First-principles data

Compound  Space group  Case  experiment  Theory  Result
orthorhombic Sc2InGaN4  Cmmm  under biaxial strain of +1.2% in the (100) plane  -  LDA  calculated minimum direct band gap 0.333 eV
Zn5S2Se2Te  I-4m2  -  -  HSE06  calculated minimum direct band gap 2.094 eV
tetragonal Ag2CdGeS4  I-4  under biaxial strain of +2.25% in the (001) plane  unstrained Ag2CdGeS4 (orthorhombic, Pna2_1, Pna21): band gap = 2.32 eV  HSE06  calculated minimum direct band gap 1.952 eV; strain energy Es 3.516 meV atom⁻¹; average in-plane normal stress (+ tensile, − compressive) 1.055 GPa
monoclinic Ca6S5Se  C2/m  -  -  LDA  calculated minimum direct band gap 2.741 eV